Calculated properties

* diamond cubic Si in Fd-3m, Au on Si's site, charge +1, spin 1, about Cs symmetry, nucleus: Si with 4 Si at 2.34 to 2.37 Å, 3.92 Å from the atom with the most spin: PBEsol on HSE06 geometries (remark: the ground state is unsure; the isotropic part lacks core polarization) isotropic ²⁹Si hyperfine coupling a -5.22 MHz, axial ²⁹Si hyperfine coupling b (A∥ = a + 2b) -1.86 MHz